Computed values

compound & symmetry & case & functional & remark & surface energy [J/m2] \\
\hline
NbSi & P213 & (001) surface, 10.0 Å film & TM & doubtful: it includes the strain energy of another functional's geometry & 2.32 \\
AlRuZr & #63 & (100)-oriented surface, 8.2-Å-thick slab & PET-MAD-S 1.6 (machine-learned potential) & - & 2.20 \\
NbScO₄ & #15 & (010)-oriented surface, 10.5-Å-thick slab & DFT (r2SCAN) & doubtful: the cells may differ in a second way, such as a distortion that only some of them made, so their differences needn't come from the stated change & 1.07 \\
Ga₂In₃AsSb₄ & #44 & (100)-oriented surface, 8.9-Å-thick slab & BEEF-vdW & doubtful: it includes the strain energy of another functional's geometry & 0.42 \\
CrB-type MoB & - & (100)-oriented surface, 6.3-Å-thick slab & vdW-DF3-opt2 & doubtful: it includes the strain energy of another functional's geometry & 4.09 \\
Lu₂S₂Te & #71 & (010)-oriented surface, 10.4-Å-thick slab & DFT-LDA & doubtful: it includes the strain energy of another functional's geometry & 0.53 \\
CrBr₂ & #136 & (001)-oriented surface, 3.7-Å-thick slab & SevenNet-0 (machine-learned potential) & - & 0.19 \\
ordered In₀.₈Al₀.₂As & #82 & (100)-oriented surface, 14.2-Å-thick slab & DFT (PBEsol) & - & 0.80 \\
LiIO3 & P63 & (10-10) surface, 9.4 Å film & SCAN & doubtful: it includes the strain energy of another functional's geometry & 0.53 \\
Ru₂YGeSi & #107 & (100)-oriented surface, 4.2-Å-thick slab & DFT (r2SCAN) & - & 2.16 \\
ZrTiPt2Si2 & R3m & (11-20) surface, 4.2 Å film & r2SCAN+SOC & doubtful: it includes the strain energy of another functional's geometry & 2.06 \\
Al₃In₂P₃Sb₂ & #160 & (11-20)-oriented surface, 4.2-Å-thick slab & DFT (PBEsol) & - & 0.48 \\
ordered Sb₂Se₁.₅Te₁.₅ & #71 & (001)-oriented surface, 10.8-Å-thick slab & hybrid DFT (HSE06) & doubtful: it includes the strain energy of another functional's geometry & 0.08 \\
Sn₄CdTe₅ & #87 & (100)-oriented surface, 14.8-Å-thick slab & DFT (PBEsol) & - & 0.31 \\
AgGaO2 & Pna21 & (010) surface, 3.5 Å film & DFT (PBEsol) & - & 0.93 \\
Nb2WTiO8 & Cmmm & (100) surface, 3.4 Å film & HSEsol & doubtful: it includes the strain energy of another functional's geometry & 1.46 \\